{"formula": "tetragonal AlIn2N3", "sg": "I-4m2, No. 119", "case": "(1 0 0) slab, 6.7 Å slab", "xc": "DFT (PBEsol)", "ionisation energy [eV]": 5.33}
{"formula": "orthorhombic BeCsF3", "sg": "P212121, No. 19", "case": "(0 0 1) slab, 12.9 Å slab", "xc": "HSE06 hybrid DFT", "ionisation energy [eV]": 8.69}
{"formula": "SrCa2O3", "sg": "P-3m1", "case": "(10-10) surface, 6.0 Å film", "xc": "HSE06 hybrid DFT", "ionisation energy [eV]": 2.59}
{"formula": "trigonal ScRbGeBr6", "sg": "P312, No. 149", "case": "(11-20) slab, 3.5 Å slab", "xc": "HSE06 hybrid DFT", "ionisation energy [eV]": 6.78}
{"formula": "trigonal CrSCl", "sg": "P3m1, No. 156", "case": "two-dimensional structure, 1L", "xc": "DFT-LDA", "remark": "doubtful", "ionisation energy [eV]": 6.16}
{"formula": "InGa4P4As", "sg": "Cm", "case": "(010) surface, 3.9 Å film", "xc": "HSE06 hybrid DFT", "ionisation energy [eV]": 5.94}
{"formula": "orthorhombic RbH2OF", "sg": "Pnma, No. 62", "case": "(0 1 0) slab, 6.2 Å slab", "xc": "HSE06 hybrid DFT", "ionisation energy [eV]": 7.73}
{"formula": "tetragonal PdLa2O2", "sg": "I4/mmm, No. 139", "case": "(1 0 1) slab, 11.3 Å slab", "xc": "r2SCAN meta-GGA", "ionisation energy [eV]": 2.00}
{"formula": "hexagonal ZrSeTe", "sg": "P63mc, No. 186", "case": "two-dimensional structure, 2 monolayers", "xc": "r²SCAN+D3(BJ)", "ionisation energy [eV]": 5.01}
{"formula": "Mg2Pb3S4Se", "sg": "R-3m", "case": "(11-20) surface, 8.0 Å film", "xc": "optPBE-vdW", "remark": "doubtful: the cells may differ in a second way, such as a distortion that only some of them made, so their differences needn't come from the stated change", "ionisation energy [eV]": 5.22}
{"formula": "BiSbTe3", "sg": "P21/m", "case": "sheet, 1 layer", "xc": "HSE06@PBE", "ionisation energy [eV]": 5.35}
{"formula": "orthorhombic NiSbO2", "sg": "C2221, No. 20", "case": "(0 0 1) slab, 9.8 Å slab", "xc": "HSE06 hybrid DFT", "ionisation energy [eV]": 5.30}